DFT results

crystal; symmetry; case; theory; result
Hf3Ni4Zn2; C2/m, monoclinic; -; MACE-MPA-0 (machine-learned potential); "G_VRH 38.24 GPa; Hill Young's modulus EH 103.8 GPa; ν (Hill average) 0.358; isotropic aggregate VP 3.973 km/s; polycrystalline transverse sound velocity 1.868 km/s; elastic-constant Debye temperature TD 252.9 K"
Ag2ZnSiSSe3; Cm, monoclinic; -; DFT-PBEsol; "G_VRH 19.01 GPa; Hill Young's modulus EH 51.82 GPa; ν (Hill average) 0.363; isotropic aggregate VP 4.087 km/s; polycrystalline transverse sound velocity 1.893 km/s"
SbAlO3; R3m, rhombohedral; -; DFT-r2SCAN; "G_VRH 55.30 GPa; Hill Young's modulus EH 143.5 GPa; ν (Hill average) 0.298; isotropic aggregate VP 5.772 km/s; polycrystalline transverse sound velocity 3.098 km/s; elastic-constant Debye temperature TD 458.4 K"
NiPtAgCuAl4; Pmm2, orthorhombic; -; EAM (force field); "G_VRH 40.74 GPa; Hill Young's modulus EH 107.5 GPa; ν (Hill average) 0.320; isotropic aggregate VP 4.552 km/s; polycrystalline transverse sound velocity 2.344 km/s; elastic-constant Debye temperature TD 317.4 K"
HgZnSeTe; Pmm2, orthorhombic; -; DFT-PBEsol; "G_VRH 18.45 GPa; Hill Young's modulus EH 49.42 GPa; ν (Hill average) 0.339; isotropic aggregate VP 3.302 km/s; polycrystalline transverse sound velocity 1.629 km/s; elastic-constant Debye temperature TD 178.9 K"
V3Nb7; C2/m, monoclinic; -; SevenNet-l3i5 (machine-learned potential); "G_VRH 21.83 GPa; Hill Young's modulus EH 62.90 GPa; ν (Hill average) 0.441; isotropic aggregate VP 5.102 km/s; polycrystalline transverse sound velocity 1.663 km/s; elastic-constant Debye temperature TD 219.6 K"
Rh4Au2Ni5; P-1; -; MACE-MPA-0 (machine-learned potential); "G_VRH 71.06 GPa; Hill Young's modulus EH 189.6 GPa; ν (Hill average) 0.334; isotropic aggregate VP 4.821 km/s; polycrystalline transverse sound velocity 2.407 km/s; elastic-constant Debye temperature TD 337.4 K"
Co2PtAl4; Imm2, orthorhombic; -; MACE-MPA-0 (machine-learned potential); "G_VRH 24.39 GPa; Hill Young's modulus EH 68.70 GPa; ν (Hill average) 0.408; isotropic aggregate VP 4.643 km/s; polycrystalline transverse sound velocity 1.826 km/s; elastic-constant Debye temperature TD 257.8 K"
NbW4Mo; C2/m, monoclinic; -; MACE-MPA-0 (machine-learned potential); "G_VRH 132.1 GPa; Hill Young's modulus EH 350.3 GPa; ν (Hill average) 0.326; isotropic aggregate VP 5.718 km/s; polycrystalline transverse sound velocity 2.904 km/s; elastic-constant Debye temperature TD 381.9 K"
CsHBr2; I4/mcm, tetragonal; lattice fixed to that of TlHBr2; MACE-MPA-0 (machine-learned potential); "G_VRH 7.46 GPa; Hill Young's modulus EH 20.18 GPa; C11 32.40 GPa; C12 20.44 GPa; C13 18.59 GPa; C33 26.70 GPa"
Ge3Sn2Se2Te3; C2/m, monoclinic; -; DFT-PBEsol; "G_VRH 34.08 GPa; Hill Young's modulus EH 84.01 GPa; ν (Hill average) 0.233; isotropic aggregate VP 3.924 km/s; polycrystalline transverse sound velocity 2.317 km/s; elastic-constant Debye temperature TD 257.8 K"
Ti3Cr2N4; C2/m, monoclinic; P = 4 GPa; PET-OMAD-S (machine-learned potential); "G_VRH 133.2 GPa; Hill Young's modulus EH 338.1 GPa; ν (Hill average) 0.269; isotropic aggregate VP 8.418 km/s; polycrystalline transverse sound velocity 4.733 km/s; elastic-constant Debye temperature TD 742.5 K"